| Formula | Space group | Case | Method | Remark | Energy of formation [eV] |
|---|---|---|---|---|---|
| MgIn5 | P-62m, No. 189 | neutral B_i, 36-atom cell, In-rich | PBE | doubtful | 1.83 |
| 3R-gallium selenide | - | neutral V_Ga (site 1 of 2), 28-atom cell, Ga-rich | PBE+D3(BJ) | - | 2.43 |
| GeSnSSe | R3m, No. 160 | neutral V_Se, 28-atom cell, from the pure elements | rev-vdW-DF2 | - | 2.37 |
| zinc-blende gallium phosphide | - | neutral V_P, 32-atom cell, P-rich | revPBE | doubtful: it includes the strain energy of another functional's geometry | 3.31 |
| Ge2Si3 | Cm, No. 8 | neutral V_Si (site 3 of 6), 30-atom cell, Si-rich | PET-OMat-S (machine-learned potential) | - | 3.30 |
| Mo2RuN3 | Cc | neutral Mo vacancy (site 2 of 2), 36-atom cell, from the pure elements | LDA | doubtful: it includes the strain energy of another functional's geometry | 1.70 |
| GaSc3O6 | R-3, No. 148 | neutral V_Sc (site 1 of 2), 40-atom cell, from the pure elements | PBE | - | 13.55 |
| GaAlAs2 | P3m1, No. 156 | neutral V_Al (site 1 of 4), 48-atom cell, from the pure elements | PBEsol | doubtful | 3.79 |
| Ba3ZrSn2O9 | P4/mmm | neutral Li interstitial, 30-atom cell, from the pure elements | PBEsol | - | 0.94 |
| Zn2HfSnO6 | R3, No. 146 | neutral V_O (3-fold site), 40-atom cell, from the pure elements | PBEsol | - | 4.38 |
| MnCuAl4 | I422, No. 97 | neutral Al_Cu, 24-atom cell, from the pure elements | MACE-MPA-0 (machine-learned potential) | - | 0.64 |
| Ge7Si | Pmn2_1, No. 31 | neutral V_Ge (site 2 of 7), 32-atom cell, Ge-rich | LDA | doubtful: it includes the strain energy of another functional's geometry | 2.79 |
| InGaP2 | P3m1 | neutral Ga-on-In antisite (site 3 of 3), 36-atom cell, from the pure elements | PW91 | doubtful: it includes the strain energy of another functional's geometry | -0.41 |
| WMoSe2Te2 | P3m1, No. 156 | neutral Mo_Se (next to 3 Mo), 24-atom cell, from the pure elements | rev-vdW-DF2 | - | 4.88 |
| LaRh3B2 | P6/mmm | neutral Rh-on-B antisite, 36-atom cell, from the pure elements | PBE | - | 1.73 |
| barium titanium sulfide | Pm, No. 6 | neutral Ba_i, 30-atom cell, from the pure elements | SevenNet-l3i5+D3(BJ) (machine-learned potential) | doubtful | -0.74 |